DFT results

At the optB88-vdW level, a neutral W-on-Nb antisite in NbWS2Se2 (P-6m2) (24-atom cell) (remark: doubtful) shows an average DOS within approximately ±0.4 eV of the Fermi level of 0.314 states/eV per atom.

According to PW91, a (100) slab of orthorhombic IrNiGe₂ (Pmn2₁) (7.2 Å film) has an average DOS within approximately ±0.4 eV of the Fermi level of 0.564 states/eV per atom.

At the DFT (PBEsol) level, the Ti_{Zr} defect in trigonal HfZrVN₃ (P3m1) (1 in 4) (remark: doubtful: the cells may differ in a second way, such as a distortion that only some of them made, so their differences needn't come from the stated change) shows an average DOS within approximately ±0.4 eV of the Fermi level of 0.449 states/eV per atom.

At the DFT (PBEsol) level, Zn substituting for Ni in Ni (Fm-3m) (1 in 27) shows an average DOS within approximately ±0.4 eV of the Fermi level of 1.471 states/eV per atom, a spin polarization near the Fermi level of -63.32 % and a highest spin magnetic moment among all atomic sites of 0.646 Bohr magnetons.

According to WC, rock-salt HfN has an average DOS within approximately ±0.4 eV of the Fermi level of 0.293 states/eV per atom.

According to rev-vdW-DF2, orthorhombic VW₃Si₈ (Immm) has an average DOS within approximately ±0.4 eV of the Fermi level of 0.251 states/eV per atom.

At the DFT (PBEsol) level, tetragonal SrCuNiAs₂ (I4̄m2) shows an average DOS within approximately ±0.4 eV of the Fermi level of 0.405 states/eV per atom.

At the DFT (PBE) level, the neutral Te_{S} defect in a sheet of Ge₂TeSSe₂ (36-atom cell) shows an average DOS within approximately ±0.4 eV of the Fermi level of 0.414 states/eV per atom.

At the r2SCAN+D3(BJ) level, Zr substituting for Ti (site 7 of 7) in HfTi7Si8 (Pm) (1 in 14) shows an average DOS within approximately ±0.4 eV of the Fermi level of 0.361 states/eV per atom.

At the optB86b-vdW level, the Li_{Pt} defect (site 2 of 3) in monoclinic AgPt₃Au₂ (C2) (16.7% Li) shows an average DOS within approximately ±0.4 eV of the Fermi level of 0.637 states/eV per atom.

At the DFT (PBE) level, the Cu_{Ni} defect in alpha-NiS (P6₃/mmc) (16.7% Cu) shows an average DOS within approximately ±0.4 eV of the Fermi level of 0.680 states/eV per atom.

According to DFT (PBE), a neutral Li vacancy (8-fold site) in Li2AgIn2 (R3m) (35-atom cell) has an average DOS within approximately ±0.4 eV of the Fermi level of 0.254 states/eV per atom.

At the DFT-LDA level, the Pd_{Pt} defect in rhombohedral NiPt (R3̄m) (1 in 16) shows an average DOS within approximately ±0.4 eV of the Fermi level of 1.455 states/eV per atom, a spin polarization near the Fermi level of -43.66 %, a net spin magnetization integrated over the cell of 15 Bohr magnetons and a highest spin magnetic moment among all atomic sites of 0.724 Bohr magnetons.

At the DFT-LDA level, tetragonal V₂CN (P4/mmm) shows an average DOS within approximately ±0.4 eV of the Fermi level of 0.672 states/eV per atom.

At the DFT (PBEsol) level, the neutral V_{S} defect in Zr₂CS MAX phase (P6₃/mmc) (32-atom cell) shows an average DOS within approximately ±0.4 eV of the Fermi level of 0.266 states/eV per atom.

At the DFT (PBEsol) level, monoclinic Ti₅CN₄ (C2/m) shows an average DOS within approximately ±0.4 eV of the Fermi level of 0.352 states/eV per atom.